Calculated properties

Task: estimate the HSE06 result for the (110) facet of monoclinic Ba4SbBr5 (C2/m) (19.0 Å thick).
Answer: calculated energy gap 2.2 eV

Task: estimate the MS-B86bl result for the (010) surface of TaNbAu2 (Cmm2) (8.4 Å film).
Answer: calculated energy gap 0.0 eV